DFT results

| formula | symmetry | system | method | average volume per atom [A^3/atom] |
|---|---|---|---|---|
| Mo5N4 | Pmn2_1, no. 31 | non-spin-polarized | r2SCAN | 10.7 |
| Sc3BBi | Pm-3m, no. 221 | - | r2SCAN | 20.4 |
| ordered MnSn0.5Ge0.5 | Imm2, no. 44 | - | r2SCAN | 18.1 |
| Ba2CaRuSb3 | P-1 | - | r2SCAN | 33.5 |
| CuGaGe2As4 | I-4 | - | r2SCAN | 22.2 |
| Cu8Bi | P2_1/c, no. 14 | - | r2SCAN | 14.2 |
| TiSn3Sb5 | Pmmm | - | r2SCAN | 27.6 |
| In3As5O12 | I-43m | - | r2SCAN+rVV10 | 13.4 |